Relaxed structures from a DFT study of interstitial Be at the Ga core of the 30° Shockley partial in GaSb (F-43m)

They can include metastable forms and reference structures, such as a clean host or a free molecule. Learned potentials proposed many of the starting structures, and made any amorphous part.

The defect in the dipole's cell (BeGa288Sb288, charge +1, net moment 1 μB), relaxed in r2SCAN:
577
Lattice="23.1983 -21.2788 1.0439 21.9976 21.2788 -0.9209 0 0 17.3492" pbc="T T T"
Sb 13.516 10.187 -0.38
Ga 31.076 11.065 -0.314
Sb 18.607 6.637 -0.196
Sb 26.129 6.626 -0.166
Ga 21.117 7.511 -0.162
Ga 28.622 7.508 -0.226
Sb 21.089 10.166 -0.174
Sb 28.593 10.158 -0.228
Ga 16.045 11.05 -0.244
Ga 23.595 11.046 -0.17
Sb 16.076 13.715 -0.215
Ga 26.096 14.588 -0.163
Sb 23.707 3.085 -0.079
Ga 18.672 3.983 -0.125
Ga 26.197 3.974 -0.11
Sb 23.596 13.703 -0.131
Ga 18.598 14.593 -0.138
Sb 26.122 17.243 -0.083
Sb 18.656 17.252 -0.045
Ga 21.181 18.154 -0.019
Sb 14.019 -0.482 0.15
Ga 16.461 0.45 0.059
Ga 23.831 0.434 0.055
Ga 29.035 -3.088 0.239
Ga 14.038 -3.145 0.304
Sb 34.213 -3.886 0.401
Ga 11.612 -6.828 0.5
Ga 34.201 -6.57 0.531
Sb 11.63 -4.215 0.509
Sb 9.081 -7.583 0.641
Ga 6.611 -3.132 0.773
Ga 36.752 -3.063 0.909
Sb 6.65 -0.453 0.934
Ga 4.214 0.481 1.048
Sb 44.59 -0.458 1.189
Sb 36.962 -0.417 1.337
Ga 42.114 0.448 1.253
Sb 4.568 3.123 1.306
Ga 7.124 3.99 1.375
Sb 7.18 6.653 1.479
Ga 37.329 4.064 1.603
Sb 37.362 6.701 1.649
Ga 9.717 7.501 1.694
Sb 12.361 3.045 1.832
Sb 34.825 3.288 1.769
Ga 32.361 7.563 1.797
Sb 32.343 10.202 1.827
Ga 12.252 11.107 1.763
Ga 14.866 3.976 1.949
Sb 14.812 6.636 1.864
Sb 29.886 6.641 1.934
Sb 17.315 10.174 1.937
Sb 10.368 -0.675 2.004
Ga 29.941 3.989 1.994
Sb 22.374 6.625 2.015
Ga 17.331 7.515 1.958
Ga 24.875 7.506 2.004
Sb 24.844 10.158 1.995
Ga 27.342 11.037 1.951
Ga 19.831 11.051 1.992
Sb 19.845 13.71 2.032
Sb 27.334 13.688 1.985
Ga 22.356 14.595 2.049
Sb 32.514 -0.418 2.094
Sb 19.942 3.091 2.067
Sb 27.461 3.093 2.062
Ga 22.442 3.972 2.077
Sb 22.405 17.252 2.139
Ga 24.912 18.152 2.114
Sb 25.14 -0.451 2.215
Ga 20.096 0.443 2.242
Ga 27.632 0.442 2.172
Ga 22.77 -17.264 2.347
Sb 17.61 -0.45 2.289
Ga 12.736 0.437 2.262
Sb 20.265 -18.167 2.377
Sb 22.833 -14.61 2.428
Ga 25.345 -13.724 2.441
Ga 22.831 -6.639 2.439
Sb 22.769 -3.985 2.369
Sb 30.312 -3.979 2.449
Ga 17.754 -3.103 2.395
Ga 25.27 -3.103 2.371
Ga 32.799 -3.036 2.444
Ga 34.827 0.746 2.392
Ga 17.855 -13.701 2.488
Sb 17.856 -11.054 2.517
Sb 25.369 -11.066 2.472
Ga 20.354 -10.173 2.471
Ga 27.884 -10.186 2.52
Sb 20.331 -7.521 2.455
Sb 27.875 -7.527 2.493
Ga 15.315 -6.662 2.535
Sb 15.274 -4.008 2.482
Ga 30.388 -6.637 2.567
Ga 10.338 -3.264 2.615
Sb 32.942 -11.093 2.686
Ga 12.851 -10.221 2.659
Sb 12.836 -7.58 2.693
Sb 35.475 -7.479 2.746
Ga 7.828 -6.715 2.826
Sb 7.843 -4.072 2.887
Ga 38.016 -6.664 2.988
Ga 8.112 0.452 2.993
Sb 38.056 -3.997 3.06
Ga 40.613 -3.125 3.179
Sb 3.049 -0.459 3.221
Ga 0.577 0.458 3.288
Sb 40.861 -0.469 3.409
Ga 38.381 0.397 3.456
Sb 8.433 3.068 3.529
Sb 38.528 3.08 3.727
Ga 36.115 7.557 3.84
Ga 10.999 3.883 3.924
Sb 10.996 6.575 3.894
Ga 33.634 4.157 3.979
Sb 33.596 6.766 3.974
Ga 13.515 7.5 4.006
Sb 13.519 10.182 3.953
Ga 31.094 11.053 4.019
Sb 31.208 3.105 4.149
Sb 18.599 6.629 4.143
Ga 28.633 7.517 4.11
Sb 28.599 10.167 4.109
Ga 16.043 11.057 4.093
Sb 16.068 13.725 4.128
Sb 16.151 3.09 4.161
Ga 18.665 3.973 4.215
Ga 26.2 3.973 4.225
Sb 26.14 6.626 4.169
Ga 21.11 7.508 4.176
Sb 21.089 10.165 4.162
Ga 23.596 11.049 4.167
Sb 23.607 13.706 4.204
Ga 18.593 14.594 4.205
Ga 26.111 14.594 4.172
Sb 26.159 17.253 4.25
Ga 31.318 0.431 4.295
Sb 23.712 3.087 4.255
Sb 18.643 17.253 4.303
Ga 21.164 18.154 4.32
Sb 21.395 -0.451 4.396
Sb 28.84 -0.441 4.396
Ga 16.293 0.445 4.427
Ga 23.879 0.437 4.372
Sb 24.001 -18.158 4.51
Ga 26.524 -17.257 4.526
Ga 21.508 -3.102 4.528
Sb 13.792 -0.477 4.543
Ga 19.02 -17.277 4.562
Sb 19.08 -14.618 4.639
Sb 26.599 -14.599 4.613
Ga 21.582 -13.725 4.605
Sb 21.599 -11.067 4.637
Ga 24.105 -10.183 4.637
Sb 24.089 -7.526 4.618
Ga 19.076 -6.645 4.625
Ga 26.6 -6.648 4.647
Sb 19.018 -3.992 4.561
Sb 26.542 -3.992 4.565
Ga 14.01 -3.126 4.644
Ga 29.044 -3.087 4.594
Ga 29.125 -13.717 4.68
Sb 29.164 -11.048 4.703
Ga 16.606 -10.182 4.698
Sb 16.584 -7.534 4.689
Sb 34.207 -3.773 4.7
Sb 14.121 -11.089 4.792
Ga 31.694 -10.163 4.826
Sb 31.708 -7.47 4.769
Ga 11.548 -6.653 4.846
Ga 34.251 -6.563 4.91
Sb 11.524 -3.983 4.861
Ga 34.938 0.703 4.869
Sb 9.074 -7.577 4.977
Ga 6.671 -3.144 5.103
Sb 6.916 -0.477 5.21
Ga 36.907 -3.153 5.304
Ga 4.417 0.454 5.337
Sb 44.501 -0.456 5.552
Ga 42.024 0.457 5.635
Sb 4.596 3.112 5.631
Be 34.885 -1.53 5.695
Sb 37.216 -0.496 5.736
Ga 7.139 3.981 5.693
Sb 7.192 6.647 5.803
Ga 37.326 4.041 5.91
Sb 34.873 3.114 6.048
Sb 37.356 6.681 5.986
Ga 9.724 7.5 6.022
Ga 12.258 11.09 6.094
Sb 12.321 3.026 6.188
Sb 14.799 6.619 6.206
Ga 32.355 7.568 6.175
Sb 32.341 10.204 6.181
Ga 14.846 3.952 6.293
Ga 29.933 3.982 6.302
Sb 22.376 6.625 6.35
Sb 29.881 6.636 6.273
Ga 17.321 7.504 6.294
Ga 24.877 7.503 6.337
Sb 17.311 10.166 6.271
Sb 24.842 10.156 6.33
Ga 19.829 11.044 6.328
Ga 27.34 11.032 6.289
Sb 27.328 13.682 6.329
Sb 19.947 3.091 6.401
Sb 27.452 3.09 6.402
Ga 22.446 3.972 6.412
Sb 19.85 13.703 6.365
Ga 22.36 14.595 6.38
Ga 24.921 18.158 6.436
Sb 32.766 -0.36 6.457
Ga 20.123 0.442 6.537
Ga 27.578 0.44 6.546
Sb 22.414 17.253 6.463
Sb 17.644 -0.455 6.558
Sb 25.101 -0.458 6.574
Sb 20.245 -18.16 6.722
Ga 22.757 -17.262 6.689
Sb 22.765 -3.99 6.712
Ga 17.756 -3.108 6.718
Ga 25.265 -3.109 6.713
Sb 22.828 -14.607 6.767
Ga 17.851 -13.715 6.823
Ga 25.339 -13.715 6.78
Sb 25.371 -11.058 6.809
Ga 20.35 -10.179 6.811
Sb 20.325 -7.526 6.798
Sb 27.887 -7.515 6.831
Ga 22.826 -6.644 6.781
Sb 15.276 -4.013 6.8
Sb 30.363 -3.961 6.797
Ga 12.568 0.42 6.762
Sb 17.851 -11.064 6.858
Ga 27.888 -10.177 6.86
Ga 15.321 -6.666 6.859
Ga 30.408 -6.628 6.916
Ga 32.879 -3.035 6.908
Sb 32.944 -11.095 7.022
Ga 12.85 -10.227 6.959
Sb 12.839 -7.587 6.956
Sb 35.493 -7.5 7.115
Ga 10.307 -3.26 7.139
Ga 7.821 -6.726 7.17
Sb 7.819 -4.087 7.26
Ga 38.028 -6.673 7.354
Sb 38.094 -4.011 7.504
Ga 40.626 -3.116 7.539
Sb 3.103 -0.45 7.478
Ga 7.939 0.479 7.498
Ga 0.627 0.458 7.562
Sb 10.29 -0.668 7.751
Sb 40.762 -0.451 7.799
Sb 8.394 3.091 7.885
Ga 38.287 0.506 8.024
Sb 38.509 3.159 8.086
Sb 10.985 6.582 8.235
Ga 36.106 7.556 8.176
Ga 10.977 3.895 8.272
Ga 33.635 3.972 8.279
Sb 33.628 6.637 8.287
Ga 13.51 7.499 8.345
Sb 13.519 10.178 8.293
Ga 28.623 7.503 8.449
Sb 28.593 10.154 8.446
Ga 16.049 11.042 8.433
Ga 31.076 11.063 8.357
Sb 16.169 3.087 8.496
Sb 31.165 3.106 8.482
Ga 18.671 3.983 8.547
Sb 18.605 6.636 8.478
Sb 26.128 6.624 8.508
Ga 21.115 7.511 8.512
Sb 21.088 10.166 8.5
Ga 23.594 11.047 8.503
Sb 16.086 13.705 8.475
Sb 23.596 13.703 8.543
Ga 18.606 14.592 8.539
Ga 26.095 14.589 8.51
Ga 31.385 0.465 8.638
Sb 23.706 3.084 8.594
Ga 26.197 3.972 8.567
Sb 26.122 17.244 8.59
Sb 18.681 17.25 8.639
Sb 21.34 -0.452 8.745
Sb 28.895 -0.453 8.694
Ga 16.461 0.449 8.732
Ga 23.829 0.432 8.723
Ga 21.199 18.154 8.657
Sb 24.01 -18.16 8.837
Ga 26.532 -17.263 8.85
Sb 14.018 -0.483 8.823
Ga 19.024 -17.262 8.915
Sb 26.6 -14.607 8.94
Ga 21.582 -13.721 8.945
Sb 19.001 -3.99 8.899
Sb 26.553 -3.989 8.898
Ga 21.494 -3.103 8.865
Ga 29.062 -3.098 8.941
Sb 19.079 -14.607 8.983
Ga 29.127 -13.738 9.01
Sb 21.602 -11.065 8.975
Sb 29.156 -11.07 9.039
Ga 16.592 -10.189 9.035
Ga 24.109 -10.181 8.975
Sb 16.566 -7.537 9.028
Sb 24.094 -7.525 8.954
Ga 19.06 -6.644 8.964
Ga 26.604 -6.645 8.983
Ga 14.036 -3.146 8.977
Sb 14.094 -11.073 9.128
Sb 31.689 -7.511 9.115
Sb 34.233 -3.9 9.131
Ga 31.68 -10.189 9.165
Ga 11.61 -6.829 9.173
Ga 34.208 -6.586 9.236
Sb 11.628 -4.216 9.182
Sb 9.08 -7.584 9.313
Ga 6.609 -3.13 9.446
Ga 36.775 -3.044 9.628
Sb 6.65 -0.452 9.606
Ga 4.214 0.481 9.719
Sb 44.596 -0.458 9.856
Ga 42.122 0.45 9.926
Sb 4.567 3.122 9.978
Ga 7.123 3.987 10.049
Sb 36.922 -0.403 10.11
Sb 7.179 6.649 10.153
Ga 37.313 4.063 10.3
Sb 37.353 6.699 10.331
Ga 9.716 7.496 10.368
Ga 12.257 11.087 10.436
Sb 12.36 3.044 10.505
Sb 34.83 3.216 10.491
Sb 14.812 6.634 10.539
Ga 32.363 7.552 10.457
Sb 32.343 10.193 10.491
Ga 14.866 3.974 10.624
Sb 29.886 6.633 10.606
Ga 17.331 7.511 10.633
Sb 17.316 10.169 10.615
Ga 27.34 11.038 10.622
Sb 10.367 -0.675 10.678
Sb 19.94 3.091 10.74
Sb 27.458 3.087 10.737
Ga 22.44 3.972 10.75
Ga 29.94 3.979 10.678
Sb 22.373 6.625 10.689
Ga 24.873 7.506 10.677
Sb 24.842 10.159 10.668
Ga 19.831 11.049 10.667
Sb 19.849 13.707 10.71
Sb 27.333 13.689 10.658
Ga 22.358 14.595 10.725
Sb 32.529 -0.45 10.848
Ga 27.609 0.435 10.847
Sb 22.413 17.251 10.818
Ga 24.917 18.152 10.791
Sb 25.121 -0.455 10.886
Ga 12.735 0.436 10.936
Ga 20.095 0.443 10.914
Ga 22.769 -17.264 11.022
Sb 22.767 -3.988 11.041
Ga 25.269 -3.106 11.045
Sb 17.608 -0.45 10.961
Sb 20.265 -18.165 11.055
Sb 22.833 -14.61 11.102
Ga 25.345 -13.726 11.114
Sb 25.367 -11.068 11.146
Ga 20.351 -10.176 11.146
Sb 20.328 -7.524 11.129
Ga 22.828 -6.641 11.113
Ga 17.751 -3.103 11.067
Ga 17.849 -13.706 11.167
Sb 17.853 -11.058 11.193
Ga 27.882 -10.19 11.195
Sb 27.873 -7.531 11.168
Ga 15.314 -6.663 11.208
Sb 15.272 -4.009 11.154
Sb 30.347 -3.986 11.152
Ga 32.856 -3.069 11.218
Ga 12.849 -10.224 11.33
Ga 30.387 -6.645 11.254
Ga 10.338 -3.264 11.289
Sb 32.942 -11.102 11.363
Sb 12.835 -7.582 11.365
Sb 35.482 -7.512 11.432
Ga 34.808 0.718 11.356
Ga 7.826 -6.712 11.497
Sb 7.842 -4.07 11.56
Ga 38.015 -6.663 11.667
Ga 8.11 0.451 11.668
Sb 38.074 -4.001 11.76
Ga 40.622 -3.127 11.851
Sb 3.054 -0.459 11.892
Ga 0.583 0.457 11.958
Sb 40.892 -0.473 12.078
Ga 38.43 0.398 12.187
Sb 8.432 3.067 12.204
Sb 38.541 3.088 12.404
Ga 36.109 7.565 12.517
Ga 10.999 3.881 12.598
Ga 33.621 4.176 12.646
Sb 10.995 6.572 12.57
Sb 33.588 6.782 12.645
Sb 13.52 10.174 12.631
Ga 13.515 7.495 12.683
Ga 31.093 11.056 12.684
Sb 16.15 3.091 12.837
Sb 31.205 3.095 12.829
Sb 18.599 6.628 12.819
Sb 26.138 6.627 12.841
Ga 28.631 7.521 12.779
Sb 21.089 10.164 12.838
Sb 28.598 10.17 12.779
Ga 23.596 11.049 12.842
Ga 16.042 11.053 12.769
Sb 16.067 13.719 12.804
Ga 26.111 14.595 12.847
Sb 23.708 3.088 12.928
Ga 18.665 3.972 12.89
Ga 26.196 3.974 12.898
Ga 21.111 7.507 12.851
Sb 23.608 13.706 12.881
Ga 18.59 14.592 12.88
Sb 26.161 17.254 12.928
Ga 23.869 0.439 13.046
Ga 31.264 0.417 13.003
Sb 18.645 17.25 12.978
Ga 21.165 18.151 12.997
Sb 21.387 -0.45 13.07
Sb 28.799 -0.455 13.066
Ga 16.294 0.446 13.102
Sb 24.001 -18.159 13.183
Ga 19.024 -17.268 13.242
Ga 26.523 -17.261 13.2
Sb 19.015 -3.992 13.233
Sb 26.536 -3.997 13.237
Ga 21.504 -3.102 13.199
Sb 13.793 -0.477 13.218
Sb 19.085 -14.612 13.315
Sb 26.595 -14.605 13.287
Ga 21.585 -13.723 13.28
Sb 21.599 -11.066 13.312
Ga 24.105 -10.184 13.311
Sb 24.085 -7.528 13.292
Ga 26.594 -6.651 13.32
Ga 19.076 -6.644 13.299
Ga 14.01 -3.126 13.318
Ga 29.039 -3.099 13.277
Ga 29.119 -13.727 13.355
Sb 29.155 -11.062 13.378
Ga 16.606 -10.18 13.373
Sb 16.583 -7.532 13.363
Sb 31.696 -7.505 13.446
Sb 34.25 -3.886 13.443
Sb 14.119 -11.083 13.466
Ga 31.681 -10.183 13.502
Ga 11.549 -6.653 13.519
Sb 11.524 -3.982 13.535
Sb 9.073 -7.575 13.646
Ga 34.216 -6.572 13.553
Ga 6.672 -3.144 13.78
Ga 36.819 -3.085 13.927
Sb 6.915 -0.477 13.886
Ga 34.898 0.71 13.864
Ga 4.415 0.453 14.013
Sb 44.521 -0.46 14.226
Ga 42.05 0.452 14.303
Sb 4.595 3.11 14.306
Sb 37.18 -0.463 14.361
Ga 7.138 3.979 14.368
Sb 7.191 6.644 14.478
Ga 37.346 4.07 14.583
Sb 34.875 3.213 14.734
Sb 37.366 6.704 14.66
Ga 9.722 7.496 14.698
Ga 32.344 7.594 14.839
Ga 12.255 11.092 14.769
Sb 12.321 3.026 14.864
Sb 14.798 6.621 14.885
Sb 29.876 6.648 14.943
Sb 17.311 10.166 14.947
Sb 32.337 10.224 14.851
Ga 14.846 3.953 14.971
Ga 29.926 3.996 14.966
Sb 22.377 6.625 15.025
Ga 17.321 7.504 14.971
Ga 24.878 7.504 15.011
Sb 24.843 10.156 15.005
Ga 19.828 11.045 15.003
Ga 27.341 11.033 14.963
Sb 19.849 13.703 15.041
Sb 27.329 13.682 15.004
Sb 32.744 -0.37 15.093
Sb 19.947 3.091 15.077
Sb 27.448 3.094 15.073
Ga 22.446 3.972 15.088
Ga 22.359 14.594 15.057
Sb 22.412 17.252 15.142
Ga 24.92 18.157 15.114
Sb 17.644 -0.454 15.234
Sb 25.086 -0.456 15.248
Ga 20.123 0.443 15.215
Ga 27.558 0.442 15.217
Sb 20.253 -18.163 15.394
Ga 22.761 -17.262 15.364
Sb 22.829 -14.607 15.442
Sb 22.757 -3.989 15.383
Ga 17.757 -3.106 15.392
Ga 25.253 -3.107 15.38
Ga 12.569 0.42 15.438
Ga 17.859 -13.7 15.498
Ga 25.34 -13.716 15.454
Sb 17.856 -11.053 15.533
Sb 25.369 -11.059 15.484
Ga 20.354 -10.174 15.486
Ga 27.886 -10.179 15.533
Sb 20.326 -7.522 15.473
Sb 27.883 -7.518 15.503
Ga 15.322 -6.663 15.534
Ga 22.826 -6.642 15.455
Sb 15.277 -4.011 15.475
Sb 30.365 -3.957 15.474
Ga 32.874 -3.008 15.504
Ga 12.85 -10.22 15.633
Sb 12.84 -7.581 15.631
Ga 30.399 -6.623 15.579
Sb 32.943 -11.102 15.697
Sb 35.474 -7.507 15.762
Ga 7.823 -6.728 15.844
Ga 10.309 -3.261 15.814
Sb 7.821 -4.088 15.936
Ga 38.005 -6.662 16.011
Sb 38.053 -3.999 16.114
Ga 40.596 -3.12 16.198
Sb 3.104 -0.451 16.158
Ga 0.628 0.458 16.243
Ga 7.938 0.478 16.174
Sb 10.29 -0.668 16.427
Sb 40.792 -0.458 16.463
Ga 38.323 0.491 16.575
Sb 8.394 3.091 16.561
Sb 38.52 3.146 16.744
Ga 36.111 7.571 16.848
Ga 10.977 3.895 16.948
Ga 33.621 4.054 16.925
Sb 10.985 6.583 16.911
Sb 33.618 6.698 16.96
Ga 13.508 7.506 17.023
Sb 31.168 3.14 17.144
Ga 31.374 0.501 17.208
Sb 16.17 3.087 17.172
Sb 21.342 -0.45 17.424
Sb 28.895 -0.439 17.354
Sb 24.011 -18.16 17.512
Ga 26.533 -17.263 17.525
Ga 21.495 -3.101 17.541
Ga 19.027 -17.263 17.584
Sb 26.6 -14.607 17.616
Ga 21.585 -13.72 17.62
Sb 21.604 -11.064 17.65
Sb 24.095 -7.524 17.629
Ga 19.063 -6.641 17.639
Sb 19.003 -3.987 17.575
Sb 26.535 -3.986 17.565
Sb 19.083 -14.607 17.654
Ga 29.126 -13.736 17.685
Sb 29.156 -11.069 17.712
Ga 16.596 -10.181 17.71
Ga 24.11 -10.18 17.65
Sb 16.568 -7.53 17.704
Ga 26.604 -6.642 17.654
Sb 14.098 -11.06 17.804
Ga 31.678 -10.185 17.835
Sb 31.686 -7.506 17.779
